* Sc3Zr2N4 in R-3m, no. 166: r2SCAN Bader volume averaged over Sc sites 11.8 Å^3, Bader volume averaged over Zr sites 11.5 Å^3, Bader volume averaged over N sites 13.6 Å^3